Simulation summary

Crystal  Space group  Theory  Remark  Total energy with respect to the P4/mmm structure [meV/atom]
rock-salt InAs  Fm-3m  MACE-MPA-0 (machine-learned potential)  -  -202.9
silver bismuth selenide  I4₁/amd  WC  doubtful: it includes the strain energy of another functional's geometry  -48.76
AgScSe₂  R-3m  MACE-MPA-0 (machine-learned potential)  -  -80.30